Calculated properties

When CsVOBrCl$_3$ (space group P1) (ε$_{biax}$ = -1% in the (100) plane) is calculated with DFT-r2SCAN (remark: doubtful), the ⟨ε$_∞$⟩ is 3.315 and the zero-frequency electronic refractive index (directional average) is 1.821.

When Au2SiS3 (space group Cc) is calculated with vdW-DF3-opt1, the E$_f$ is -0.3 eV/atom.

We ran MS2 on Ti$_4$Ni$_3$PtGe$_4$ (space group P$\bar{4}$3m) (remark: doubtful: it includes the strain energy of another functional's geometry) and found that its E$_f$ is -0.7 eV/atom.

We ran DFT-PBEsol on Mg6SnAl (space group P4/mmm) and found that its Voigt–Reuss–Hill shear modulus is 22.98 GPa, its polycrystalline Young's modulus (Hill) is 59.09 GPa, its C11 is 77.62 GPa, its C12 is 26.79 GPa, its C13 is 31.06 GPa and its C33 is 81.37 GPa.

When KBSiS$_4$ (space group I$\bar{4}$) is calculated with PET-OMAD-S (machine-learned potential), the lowest zone-center optical phonon frequency (negative if imaginary) is 66.78 1/cm, the directionally averaged lattice thermal conductivity κ$_L$ at room temperature is 2.094 W/(m·K), the phonon thermal conductivity κ$_{ph}$ in the plane normal to c at room temperature is 2.433 W/(m·K), the c-axis phonon thermal conductivity κ$_{ph}$ at room temperature is 1.415 W/(m·K) and the mean phonon thermal conductivity κ$_{ph}$ at room temperature, excluding phonon-isotope scattering is 2.099 W/(m·K).

When BaMgCu2 (space group R-3m) (on the lattice of BaMgAu2) is calculated with MACE-MPA-0 (machine-learned potential), the lowest zone-center optical phonon frequency (negative if imaginary) is 50.82 1/cm.

When Hf3NbPd2 (space group P4mm) is calculated with DFT-PBEsol, the basal-plane ρλ is 13.59 10⁻¹⁶ Ω m², the bulk resistivity × MFP, c direction is 25.01 10⁻¹⁶ Ω m², the Poisson's ratio (Hill) is 0.351, the polycrystalline longitudinal sound velocity is 4.230 km s⁻¹, the shear sound speed (polycrystalline) is 2.026 km s⁻¹ and the Debye characteristic temperature from elastic data is 256.8 K.

When Mo5Al (space group Cmmm) (on the lattice of Ta5Al) is calculated with PET-MAD-S 1.6 (machine-learned potential) (remark: without LO-TO splitting), the top zone-centre optical mode is 284 1/cm.